DFT results

Within hybrid DFT (HSE06), a (101) surface slab of Mg2 Pd1 Sn2 (slab thickness of about 9 Å, indexed in the ordered cell, Mg atoms nearest the surface replaced with Cd) is found to have a theoretical energy band gap of 0.00 eV.